When an O atom (neighbours Ga at 1.91 Å (which has 5 O), Zn at 1.92 Å (4 O), In at 2.13 Å (5 O)) in InGaZnO₄ (amorphous, low density, 5.53 g/cm³) (sample 2, generated by quenching, no defect introduced, smeared by 1 eV, energy axis anchored to the peak position measured for ZnO) is calculated with r2SCAN with a full core hole (remark: such values missed their lab check; a learned potential made the glass), the rising-edge energy at 0.25 Mb in the O K-edge absorption spectrum is 531.42 eV, the center of gravity of the O K-edge absorption from 528 to 548 eV is 538.86 eV, the oxygen K-edge absorption peak energy (1st of 4 peaks) is 534.0 eV, the O K-edge absorption peak energy (2nd of 4 peaks) is 535.6 eV, the O K-edge XANES peak position (peak 3 of 4) is 540.9 eV and the oxygen K-edge absorption peak energy (4th of 4 peaks) is 544.4 eV.